crystal, symmetry, system, method, remark, result
YIrO4, P21/c, -, r²SCAN, -, max. atomic moment 0.71 μB; volume magnetization μ_0M 0.00 T; energetic preference for ferromagnetism over the lowest-lying alternative ordering -41 meV per magnetic atom
HfSiTe, P4/nmm, -, "Ziman's formula (on r2SCAN's electron-phonon coupling, with PBEsol's spin-orbit correction)", -, "phonon-limited TCR at 300 K (r2SCAN, including any SOC correction) 0.396 % per K"
rhombohedral TiW7 (02-21), R-3m, -, r2SCAN+rVV10, -, E_surf 4.09 J/m2
hexagonal NbFeB, P-62m, -, r²SCAN, -, shear modulus 169 GPa; Young modulus 410 GPa
B2 CoAl, -, -, "r2SCAN+rVV10, with independent particles", -, film extinction coefficient at 193 nm 1.95; refractive index n of the film at 193 nm 2.46
triclinic Nb4VO12, P1, -, r2SCAN+U, without scattering by spins, "lattice thermal conductivity along the a axis at 300 K from the Boltzmann transport equation with r2SCAN+U 3.98 W/(m K); b-axis lattice thermal conductivity κ_l at T = 300 K from Boltzmann transport theory at the r²SCAN+U level 3.88 W/(m K); κ_ph ∥ c (300 K, BTE, r2SCAN with Hubbard U) 3.07 W/(m K); lattice thermal conductivity along the most conductive direction at 300 K (BTE, r2SCAN+U) 4.05 W/(m K); κ_l,avg (300 K, isotopically pure, BTE, r²SCAN+U) 3.63 W/(m K)"
tetragonal MgAl2Te4 (102), I-4, -, r2SCAN+rVV10, -, E_surf 0.57 J/m2
rhombohedral ordered CaTe0.5Se0.5, R3m, "temperature: 300, grain: 20", Boltzmann equation in PBEsol, -, "average lattice thermal conductivity at 300 K from the Boltzmann transport equation (PBEsol) 1.70 W/(m K); lattice thermal conductivity along the least conductive direction at 300 K (BTE, PBEsol) 1.15 W/(m K); ratio of highest to lowest directional lattice thermal conductivity at 300 K from the Boltzmann transport equation with PBEsol 1.71; average phonon linewidth-to-frequency ratio at 300 K from the Boltzmann transport equation with PBEsol 2.75 %; coherence fraction κ_C/κ_L at 300 K (PBEsol, BTE) 3.78 %; mean phonon thermal conductivity κ_ph at 300 K and 20 nm grain size from the Boltzmann transport equation with PBEsol force constants 1.11 W/(m K)"